First-principles data

RuPtNi2Al4 [R-3m] / DFT (PBE) / N(E) within ~0.2 eV of E_F: 0.578 states/eV per atom
RbCs4I3Br2 [P4/mmm] / DFT (PBEsol) / hole effective mass m_h* harmonically averaged over directions: 1.108 m0
ScTlS2 [P63/mmc, no. 194], ε_biax = +2% in the (10-10) plane, all other strains zero / PET-OMAD-S (machine-learned potential) / energy difference ΔE with respect to the unstrained lattice: 7.087 meV/atom / average in-plane stress (tensile positive): 2.437 GPa
PdNi3Si4 [Pm, no. 6], uniaxial strain ε = -2% along [001] / GFN1-xTB (tight binding) (remark: doubtful: it relaxed to a cell whose proportions differ from the given one's by over 8%) / energy difference ΔE with respect to the unstrained lattice: 1.300 meV/atom / axial stress under uniaxial loading (tensile positive): -1.575 GPa